Computed values

## zinc-blende InP (F-43m), interstitial In, charge +3
DFT (r2SCAN) results
Bader charge on a single In atom at 0.0 Å from the defect centre: 0.81 e
avg. Bader charge (4 P sites, 2.6 Å from defect center): -0.90 e
avg. Bader charge (6 In sites, 3.2 Å from defect center): 0.81 e
avg. Bader charge (5 P sites, 5.0 Å from defect center): -0.80 e

## bixbyite In2O3, Si at the In position, charge +1, on the In site with 6 O at 2.18 Å, atom: In with 6 O at 2.11 to 2.31 Å, 3.3 Å from the defect
DFT (r2SCAN) results
ground-state Bader charge of In: 1.92 e
defect-induced change in the Bader charge on indium: -0.01 e

## extra In atom in amorphous sp²-bonded BN, charge +1, mean over cells
DFT (r2SCAN) results
remark: the glass is a bond-switching model
Bader charge on the indium (In) atom at the migration transition state: 0.80 e
net spin moment at the transition state of migration: 0 μ_B
NN distance of In (migration transition state, TS): 2.36 angstrom
glass strain energy at the top of the migration barrier: -0.28 eV

## ZnGaInO4 (P2/m), O vacancy, Ga and Zn ordered in rows, charge +2, on the O site with 1 Ga at 1.94 Å and 3 In at 2.21 to 2.23 Å, atom: In with 5 O at 2.10 to 2.21 Å, 2.4 Å from the defect
DFT (r2SCAN) results
ground-state Bader charge of In: 1.87 e
defect-induced change in the Bader charge on indium: -0.07 e

## h-BN monolayer, free-standing, with a 21.8° tilt grain boundary of 5- and 7-membered rings with like-atom N-N bonds, and one In atom, where it lands from below
r2SCAN+rVV10 results
atoms-in-molecules (AIM) charge on In: 0.07 e
Hirshfeld spin moment of In: 0.78 μ_B
net spin moment: 1 μ_B
nearest-neighbour In–N distance: 2.85 angstrom

## CuAu-I ordered In0.5Ga0.5As (P-4m2), In-on-As antisite, In and Ga in alternate (001) planes (the real alloy is mostly random), charge 0
DFT (r2SCAN) results
Bader charge on a single In atom at 0.0 Å from the defect centre: 0.04 e
avg. Bader charge (2 Ga sites, 2.5 Å from defect center): 0.45 e
avg. Bader charge (2 In sites, 2.9 Å from defect center): 0.53 e
avg. Bader charge (6 As sites, 3.9 Å from defect center): -0.69 e
avg. Bader charge (2 As sites, 4.3 Å from defect center): -0.68 e
avg. Bader charge (2 In sites, 4.5 Å from defect center): 0.71 e

## an extra In atom in amorphous TiN, relaxed from the largest voids, mean over sites
DFT (r2SCAN) results
remark: a learned potential made the glass
Bader effective charge of In at its stable site, positive for electron loss: 0.00 e
atoms-in-molecules (AIM) volume of In at its stable site: 21.3 Å^3
on-site magnetic moment of indium in its relaxed configuration: 0.0 μ_B
first-neighbour distance of the In atom at its local energy minimum: 2.17 angstrom

## NiSi (Pnma), In on Ni's site
DFT (r2SCAN) results
partial charge on indium from Bader analysis: 0.38 e
In magnetic moment: 0.0 μ_B
trace of the relaxation volume tensor: 15.9 Å^3
shortest In-Si interatomic distance: 2.52 angstrom
shortest In-Ni interatomic distance: 2.62 angstrom

## lone In atom on a substrate-free pristine InSe single layer, where it lands
r2SCAN+rVV10 results
atoms-in-molecules (AIM) charge on In: 0.67 e
nearest-neighbour In–Se distance: 3.06 angstrom

## Ru(0001)-(2×2) with 0.25 ML of O in hcp sites, In atom (bonded to 3 Cl, and to 3 Ru of the surface) of intact adsorbed InCl3, coverage 0.99 per nm²
r2SCAN on r2SCAN+rVV10 geometries results
remark: partly dissociated, with a bond stretched by over 18%; at best metastable, as a reacted form is lower
Bader charge on In in the ground state: 1.16 e
Bader charge of In with the core hole (hole charge included): 1.27 e
Bader electron gain ΔN of the adsorbate in response to core ionization (overestimates the transferred charge): 0.87

## an extra In atom in amorphous SiO2 with one OH group to six Si, charge +3, mean over cells' lowest sites
DFT (r2SCAN) results
remark: the glass is a bond-switching model
atoms-in-molecules (AIM) charge on In: 2.08 e
net spin moment: 0 μ_B

## one In atom on free-standing monolayer 1H-MoS2 with one S vacancy in the upper face, where it lands from above
r2SCAN+rVV10 results
atoms-in-molecules (AIM) charge on In: 0.55 e
Hirshfeld spin moment of In: 0.02 μ_B
net spin moment: 1 μ_B
nearest-neighbour In–Mo distance: 3.40 angstrom